First-principles data

Formula; System; Functional; Remark; Result
sulfur–lanthanum neutral-atom pair in isolation; lowest-energy electronic solution found, classical scattering integral over the repulsive part of the pair potential, S impact on La at rest, energy as E_lab; scalar-relativistic r²SCAN; not checked against measurements; "nuclear stopping cross section (at 123 eV) 173 eV Å²; nuclear stopping cross section (at 369 eV) 311 eV Å²; nuclear stopping cross section (at 1231 eV) 508 eV Å²; nuclear stopping cross section (at 3692 eV) 738 eV Å²"
arsenic–mercury neutral-atom pair in isolation; lowest-energy electronic solution found, classical scattering integral over the repulsive part of the pair potential, Hg impact on As at rest, energy as E_lab; scalar-relativistic r²SCAN; not checked against measurements; "nuclear stopping cross section (at 368 eV) 712 eV Å²; nuclear stopping cross section (at 1103 eV) 1400 eV Å²; nuclear stopping cross section (at 3677 eV) 2660 eV Å²; nuclear stopping cross section (at 11032 eV) 4390 eV Å²"